1. 5-layer stack of BN in Ab Bc Cb Ac Cb stacking, site order: bottom to top, uppercase = anion: DFT (LDA) (remark: not checked against measurements) atom-averaged electrostatic potential of layer 2 minus that of layer 1 (counting from the bottom) 161.2 mV, atom-averaged electrostatic potential of layer 3 minus that of layer 2 (counting from the bottom) 0.0 mV, atom-averaged electrostatic potential of layer 4 minus that of layer 3 (counting from the bottom) -140.4 mV, atom-averaged electrostatic potential of layer 5 minus that of layer 4 (counting from the bottom) 126.6 mV
2. a 3-layer stack of WS2 in AbA CaC AbA stacking, sites lettered from the bottom, anions in capitals: optB86b-vdW (remark: not checked against measurements) atom-averaged electrostatic potential of layer 2 minus that of layer 1 (counting from the bottom) 63.4 mV, atom-averaged electrostatic potential of layer 3 minus that of layer 2 (counting from the bottom) -63.4 mV
3. 4L-MoS2 (AbA/CaC/AcA/CaC), site order: bottom to top, uppercase = anion: HSE06 on r²SCAN+rVV10 geometries (remark: not checked against measurements) atom-averaged electrostatic potential of layer 2 minus that of layer 1 (counting from the bottom) 56.5 mV, atom-averaged electrostatic potential of layer 3 minus that of layer 2 (counting from the bottom) -0.3 mV, atom-averaged electrostatic potential of layer 4 minus that of layer 3 (counting from the bottom) -6.4 mV
4. WSe2 multilayer with 3 layers ordered AbA, BaB, AbA from bottom to top, site order: bottom to top, uppercase = anion: rev-vdW-DF2 (remark: not checked against measurements) atom-averaged electrostatic potential of layer 2 minus that of layer 1 (counting from the bottom) 9.7 mV, atom-averaged electrostatic potential of layer 3 minus that of layer 2 (counting from the bottom) -9.7 mV